Simulation summary

As2 In1 Li1 Sr1 (space group #12) by r²SCAN+rVV10 => mean Bader charge (Li) 0.86 e, mean Bader charge (Sr) 1.47 e, mean Bader charge (In) 0.66 e, mean Bader charge (As) -1.49 e